Simulation summary

Task: estimate the PBEsol result for NpAs2 [P4/nmm].
Answer: density of states within about 0.2 eV of the Fermi level 2.205 states/eV per atom, spin polarisation near the Fermi level 84.96 % and largest spin moment on one atom 2.850 μB
When it is measured, the ordered moment is 1.45 μB (ZrSiS type, for Np).

Q: What does r2SCAN-L give for tetragonal Au2GeMnSe4 [I-42m]?
A: The density of states within about 0.2 eV of the Fermi level is 0.092 states/eV per atom, the spin polarisation near the Fermi level is 48.02 % and the largest spin moment on one atom is 4.298 μB.

Task: estimate the r2SCAN result for WP2 [Cmc21] (+2.25% shear strain between [001] and [100]).
Answer: density of states within about 0.2 eV of the Fermi level 0.168 states/eV per atom, energy relative to the unstrained cell 3.852 meV/atom and shear stress 3.696 GPa

Q: What does r2SCAN give for Mn2Hf3Si4 [C2/m] (+0.75% biaxial strain in the (001) plane)?
A: The density of states within about 0.2 eV of the Fermi level is 0.485 states/eV per atom, the energy relative to the unstrained cell is 1.850 meV/atom and the mean in-plane stress, positive in tension is 2.635 GPa.

Q: What does r2SCAN give for BaIrGeO6 [P312] (-1% biaxial strain in the (0001) plane) (remark: doubtful: the average over energy may be far from the value at the Fermi level itself, and can even change the other way)?
A: The density of states within about 0.2 eV of the Fermi level is 0.175 states/eV per atom.

Task: estimate the r2SCAN result for tetragonal Ag2Au2Ga [P4/mbm].
Answer: density of states within about 0.2 eV of the Fermi level 0.301 states/eV per atom and energy relative to the C2/c structure 48.16 meV/atom

Task: estimate the r2SCAN+rVV10 result for TaW2S2Se4 [P3m1].
Answer: density of states within about 0.2 eV of the Fermi level 0.437 states/eV per atom

Task: estimate the r2SCAN result for CrRh3 [Pm-3m] (+2% biaxial strain in the (001) plane).
Answer: density of states within about 0.2 eV of the Fermi level 1.050 states/eV per atom, mean Fermi velocity 4.843 10⁵ m/s, spin polarisation near the Fermi level 23.61 % and largest spin moment on one atom 2.766 μB

Q: What does rMS-RPBEl give for orthorhombic Al2As3In2P [Cmmm]?
A: The density of states within about 0.2 eV of the Fermi level is 0.454 states/eV per atom.

Q: What does HSE06 give for tetragonal BiDy2O2 [I4/mmm] (at p = 2.5 GPa)?
A: The density of states within about 0.2 eV of the Fermi level is 0.094 states/eV per atom, the spin polarisation near the Fermi level is 1.51 % and the largest spin moment on one atom is 4.913 μB.

Task: estimate the LDA result for Mo3Co2Cu3 [R32] (on the lattice of Mo3Rh2Cu3).
Answer: density of states within about 0.2 eV of the Fermi level 0.985 states/eV per atom, spin polarisation near the Fermi level -0.44 % and largest spin moment on one atom 0.173 μB

Task: estimate the AM05 result for Ca2SnTe5 [Cm] (on the lattice of Ba2SnTe5).
Answer: density of states within about 0.2 eV of the Fermi level 0.091 states/eV per atom